DFT results

r2SCAN+rVV10, with faces that a learned potential relaxed and DFT didn't gives Sr3Bi2O in Cmcm a formation energy of a 5 nm nanoparticle from MLIP-relaxed slabs (no DFT relaxation) of -1.518 eV per atom.

r2SCAN, with faces that a learned potential relaxed and DFT didn't gives Ruddlesden-Popper Sr₃Fe₂O₇ a formation energy of a 5 nm nanoparticle from MLIP-relaxed slabs (no DFT relaxation) of -2.327 eV per atom.

r2SCAN+rVV10, with faces that a learned potential relaxed and DFT didn't predicts that monoclinic InAl₂P₃ in Cc, no. 9 (face: (3 3 -1)) has a formation energy of a 5 nm nanoparticle from MLIP-relaxed slabs (no DFT relaxation) of -0.407 eV per atom.

r2SCAN, with faces that a learned potential relaxed and DFT didn't gives monoclinic Fe₂Co₂Al₇ in C2/m, no. 12 a formation energy of a 5 nm nanoparticle from MLIP-relaxed slabs (no DFT relaxation) of -0.094 eV per atom.